Cu2InGaO4 [P-6m2] by DFT (r2SCAN) => ΔEf -1.36 eV atom⁻¹
Ti3MoNi4 [R-3m] by DFT (r2SCAN) => ΔEf -0.24 eV atom⁻¹
Co5Si [P-62m] by DFT (r2SCAN) (remark: doubtful: it includes the strain energy of another functional's geometry) => ΔEf -0.10 eV atom⁻¹
MoNi3Co2 [P-6m2] by MACE-MPA-0 (machine-learned potential) => ΔEf 0.10 eV atom⁻¹
HfSn4S8Se2 [C2/m] by PET-OMat-S+D3(BJ) (machine-learned potential) => ΔEf -0.70 eV atom⁻¹
Ag2CdGeTe3Se [Cm] by DFT-PBEsol => ΔEf -0.14 eV atom⁻¹
Nb5Te2 [I4/mmm] by optB88-vdW (remark: doubtful: it includes the strain energy of another functional's geometry) => ΔEf -0.20 eV atom⁻¹
Na2PbI4 [Imma], ordered Imma structure with 62% unlike-atom pairs by DFT (LDA) (remark: doubtful: it includes the strain energy of another functional's geometry) => ΔEf -1.22 eV atom⁻¹